Computed values

r²SCAN+rVV10 run on co-substituted antipolar Pbca-HfO₂ with Nb at a cation fraction of 12.5% and N at an anion fraction of 6.25%, stress-free, one quasi-random Hf28Nb4O60N4 cell finished: effective coordination number of Nb = 6.4, average bond distance of Nb to its bonded neighbors = 2.071 Å, effective coordination number of Hf = 6.8, average bond distance of Hf to its bonded neighbors = 2.134 Å, effective coordination number of O = 3.4, average bond distance of O to its bonded neighbors = 2.128 Å
transition-state theory on rev-vdW-DF2//r²SCAN+rVV10 run on non-crystalline SiO₂ with 4.1 surface OH groups per square nanometer, 1,2,4-triazole adsorbed, 1.45 nm² cell (remark: not checked against measurements; one patch of a glass that a learned potential made; the slab has a lower form) finished: k_B T² d ln k_des/dT for molecular desorption at 250 °C = 1.08 eV, log10 of the rate coefficient for molecular desorption in s⁻¹ at 150 °C = 4.5, log10 of the rate coefficient for molecular desorption in s⁻¹ at 250 °C = 6.9, log10 of the rate coefficient for molecular desorption in s⁻¹ at 350 °C = 8.6, log10 of the rate coefficient for molecular desorption in s⁻¹ at 450 °C = 9.8
PBE0-D3(BJ) on r²SCAN+rVV10 geometries run on amorphous organosilica (SiCOH) with a quarter of its siloxane linkages replaced by Si-CH₂-Si (represented by Si₃₂C₁₆O₄₈H₃₂), reaction Si-O + H2O → Si-OH + H-O of one molecule with one Si-O bond, at one 1.63 Å bond picked as typical, with the attacked Si bonded to 4 O, and the leaving O to 2 Si at an angle of 144° to the bond (remark: the glass is a bond-switching model) finished: computed band gap at Γ of the host cell before the molecule is added = 7.01 eV, computed Γ-point band gap of the supercell in the pre-reaction complex = 7.03 eV, computed E_LUMO − E_HOMO at Γ for the TS cell = 6.93 eV, computed cell bandgap at the Γ point after the reaction = 7.00 eV
B3LYP-D4/C-PCM with 12 explicit outer waters run on aqueous [MoCl(OH)4(H2O)]⁻, octahedral, triplet finished: mean Mo–Cl bond distance = 2.519 Å, mean Mo–O(hydroxido) bond length = 1.987 Å, Mo–water bond distance (avg.) = 2.250 Å, number of solute–H···OH₂ hydrogen bonds to the outer waters = 6, number of hydrogen bonds accepted from outer-sphere water molecules = 8
rev-vdW-DF2 run on beta-Ta₂N finished: closest N–N separation = 3.056 Å, nearest N–Ta separation = 2.144 Å, closest Ta–Ta separation = 3.010 Å
PBEsol ΔSCF on r²SCAN+rVV10 geometries run on uncovered (0001) face of ruthenium, N atom (in C8H24N4Ta; bonded to 2 C and Ta, and to Ru of the surface; one of 3 alike) of the adsorbed product of the step Ta(NMe2)5 → Ta(NMe2)4* + NMe2*, coverage 0.99 per nm² (remark: not checked against measurements; the product may have lower forms) finished: N 1s core-level shift with respect to the mean of the nonequivalent N sites bound to 2 C and Ta in gaseous PDMAT after adding the adsorbate-free surface's work function = 1.34 eV
LAK on r²SCAN geometries run on amorphous In-Ga oxide (In:Ga = 2:1), In atom (bonded to 6 O at 2.14 to 2.45 Å), defect-free, quenched sample 2 (remark: such values missed their lab check, which had only other elements; a learned potential made the glass; the sign means little, as η is near 1) finished: C_Q (e²qQ/h) of ¹¹⁵In = -175 MHz
r²SCAN+rVV10 run on Ca and Hf co-doped wurtzite Al₀.₆₇Sc₀.₃₃N (2.08% and 2.08% of cation sites, respectively), stress-free, one quasi-random Al30Sc16HfCaN48 cell finished: mean BEC of Al perpendicular to c = 2.65 e, mean transverse (Born) effective charge Z*_T of Al for displacement and polarization along c = 2.76 e, mean BEC of Sc perpendicular to c = 3.00 e, mean transverse (Born) effective charge Z*_T of Sc for displacement and polarization along c = 3.27 e, mean BEC of Ca perpendicular to c = 2.13 e, mean transverse (Born) effective charge Z*_T of Ca for displacement and polarization along c = 2.10 e
ωB97M-V//ωB97X-D3(BJ) run on gas-phase reaction SeCl₄⁻ → SeCl₃⁻ + Cl (remark: not checked against measurements) finished: energy of dissociation at 0 K = 1.47 eV
ωB97M-V/SMD//B3LYP-D4 run on attack of HF₂⁻ on SiF₃-OSi(CH₃)₃ (a cluster representing a silylated oxide or low-κ dielectric film) that breaks the Si–O bond in water, 3 further explicit waters, etchant at 1 mol/L, associative path (remark: this method missed its lab check; rough, as its top isn't a saddle) finished: free energy of activation ΔG_act (25 °C, max. rise from reactants or any prior minimum) = 30.1 kJ mol⁻¹, log10 of the pseudo-first-order Eyring rate constant per bond in s⁻¹ at 25 °C and 1 mol/L etchant = 7.5, dilute-limit log k at 25 °C (k = second-order Eyring rate constant per bond in M⁻¹ s⁻¹) = 7.5
r²SCAN+rVV10 on rescaled r²SCAN geometries run on hexagonal Pd₂Si in P-62m, No. 189, N interstitial, under 1 bar of N2, if no compound forms (remark: not checked against measurements) finished: common logarithm of the equilibrium N-to-host atom ratio in solid solution at 100 °C = -29.6, common logarithm of the equilibrium N-to-host atom ratio in solid solution at 400 °C = -18.4, common logarithm of the equilibrium N-to-host atom ratio in solid solution at 800 °C = -13.1
ωB97M-V//ωB97X-D3(BJ) run on gaseous RuS, name: ruthenium monosulfide finished: Ru 5s contribution to the orbital occupied by the extra electron at the optimized anion geometry = 58 %, Ru 4d contribution to the orbital occupied by the extra electron at the optimized anion geometry = 33 %, S 3p contribution to the orbital occupied by the extra electron at the optimized anion geometry = 7 %, √⟨r²⟩ of the excess-electron orbital at the anion's equilibrium structure = 1.9 Å
PBEsol on r²SCAN+rVV10 geometries run on (001)-oriented freestanding β-Ga₂O₃ (C2/m) film 6 cation layers thick, indexed on a 12.2 × 3.0 × 5.8 Å cell, at -2% biaxial strain, bare (remark: not checked against measurements) finished: γ_surf (mean of both faces, relative to the equally strained crystal) = 1.58 J/m^2, energy relative to the bulk β (C2/m) phase without strain = 320.6 meV per cation, energy of the equally strained crystal that it was cut from relative to the bulk β (C2/m) phase without strain = 26.2 meV per cation, vacuum-level difference ΔE_vac between the two sides (absolute value) = 0.00 eV
r²SCAN-D4/SMD//B3LYP-D4 run on H₂O + Hf(OH)₃(OHf(OH)₃) → 2 Hf(OH)₄ (aqueous), undissociated molecules at 1 mol/L in pure water, no explicit solvent (remark: checked against only a few measurements) finished: ΔG of reaction (25 °C) = 6.4 kJ mol⁻¹
r²SCAN run on interstitial H in amorphous In-Ga-Zn-O with an In:Ga:Zn atomic ratio of 2:2:1, mean over samples (remark: a learned potential made the glass; not checked against measurements; the RPA puts such levels lower in energy) finished: (+1/-1) transition level below the conduction band minimum (most stable site for each charge state, hydride only for charge -1) = -0.98 eV
rev-vdW-DF2 with spin-orbit coupling run on stack of MoSe2, WSe2 and WSe2 (bottom to top) in AbA BaB CbC stacking, sites lettered from the bottom, anions in capitals, strained to a common lattice (remark: not checked against measurements) finished: energy of the valence band top at K measured from the vacuum level above = -5.044 eV, wavefunction weight on layer 1 from the bottom at the valence band edge E_v = 2 %, wavefunction weight on layer 2 from the bottom at the valence band edge E_v = 97 %, wavefunction weight on layer 3 from the bottom at the valence band edge E_v = 1 %, CBM energy at 0.56 of the distance from Γ to K, referenced to the top-surface vacuum level = -4.084 eV, CBM weight on layer 1 from the bottom = 40 %